First-principles data

Task: estimate the r2SCAN+U result for Sr$_3$Cr$_2$TiO$_9$ (space group C2, #5).
Answer: volume 11.4 Å³ per atom

Q: What does r2SCAN+U+rVV10 give for Ca$_2$PbFeCl$_8$ (space group P2/m, #10)?
A: The volume is 26.6 Å³ per atom.

Q: What does DFT (r2SCAN) give for La$_2$Ir$_3$AlSi$_4$ (space group P-4m2, #115)?
A: The volume is 18.0 Å³ per atom.

Task: estimate the r2SCAN+rVV10 result for Cs$_2$NdTbTe$_4$ (space group P-3m1, #164).
Answer: volume 39.9 Å³ per atom